hydroxylated (-111) surface of monoclinic HfO₂, bearing 2.3 terminal and 2.3 bridging OH groups per square nanometre, reaction O-H* + Sb(OEt)3 → O-Sb(OEt)2* + EtOH (first ligand exchange), 1.31 nm² surface cell; r²SCAN+rVV10 (remark: other bonds change too); length of the new Sb-O bond in the product: 1.94 Å